First-principles data

## hexagonal TaVC₂ (space group P6̄m2)
MACE-MPA-0 (machine-learned potential) results
energy of formation: -0.35 eV per atom

## orthorhombic ordered TiNiGe₀.₅Si₀.₅ (space group Pmn2₁)
PBE results
remark: doubtful: it includes the strain energy of another functional's geometry
energy of formation: -0.74 eV per atom

## monoclinic Mn₂OS (space group P2₁/m)
PBE results
remark: doubtful: it includes the strain energy of another functional's geometry
energy of formation: -1.07 eV per atom

## tetragonal SrPbTi₂O₆ (space group P4mm)
PW91 results
remark: doubtful: it includes the strain energy of another functional's geometry
energy of formation: -2.74 eV per atom

## tetragonal In₂CH₂ (space group I4̄m2)
vdW-DF-cx results
energy of formation: 0.74 eV per atom

## trigonal Be₂BiBr (space group P3m1)
PBE+D3(BJ) results
energy of formation: 0.26 eV per atom

## tetragonal ScTaPtZn (space group P4mm)
r²SCAN results
energy of formation: -0.48 eV per atom

## trigonal TaW₂CN₂ (space group P3m1)
LDA results
remark: doubtful: it includes the strain energy of another functional's geometry
energy of formation: -0.71 eV per atom

## orthorhombic NbRu₃O₈ (space group Cmmm)
SevenNet-l3i5 (machine-learned potential) results
energy of formation: -1.38 eV per atom

## monoclinic TiSnNbSe₆ (space group Cm)
r²SCAN results
remark: doubtful: it includes the strain energy of another functional's geometry
energy of formation: -0.84 eV per atom

## MoSeTe, nanosheet
PET-OMat-S (machine-learned potential) results
energy of formation: -0.38 eV per atom

## orthorhombic NiAl (space group Pmmn)
PBE results
energy of formation: -0.45 eV per atom
experiment: NiAl (Pm-3m): formation enthalpy = -0.60927 eV/atom (298 K, solid alloy from solid Ni and Al)

## monoclinic ordered PbHgS₀.₅Se₁.₅ (space group Pm)
PBE+SOC results
remark: doubtful: it includes the strain energy of another functional's geometry
energy of formation: -0.30 eV per atom

## As2PCl (space group P3m1)
rev-vdW-DF2 results
energy of formation: -0.08 eV per atom

## Sr3NbTi2O9 (space group P4/mmm)
PBEsol results
remark: doubtful: it includes the strain energy of another functional's geometry
energy of formation: -3.15 eV per atom

## orthorhombic AlB₇P₈ (space group Pmm2)
PET-MAD-S 1.6+D3(BJ) (machine-learned potential) results
energy of formation: 0.03 eV per atom

## orthorhombic Bi₃AlO₆ (space group Imm2)
MACE-MPA-0 (machine-learned potential) results
energy of formation: -1.68 eV per atom

## orthorhombic VCo₃Si₈ (space group Cmmm)
LDA results
remark: doubtful: it includes the strain energy of another functional's geometry
energy of formation: -0.39 eV per atom

## monoclinic ReFeB₈ (space group C2/m)
PET-OMat-S (machine-learned potential) results
energy of formation: -0.09 eV per atom

## tetragonal In₂MnPbTe₄ (space group I4̄2m)
PBEsol results
energy of formation: -0.10 eV per atom

## orthorhombic ordered Hf₀.₂₅Ti₀.₇₅Si (space group Pmmm)
PBEsol results
energy of formation: -0.58 eV per atom

## NaLiNb2O6 (space group R3)
PBEsol results
energy of formation: -2.62 eV per atom

## tetragonal YSi₂NbO₈ (space group I4̄m2)
PBE results
remark: doubtful: it includes the strain energy of another functional's geometry
energy of formation: -2.91 eV per atom

## monoclinic Na₄FeNi₃O₈ (space group C2/m)
PBE+U results
energy of formation: -1.46 eV per atom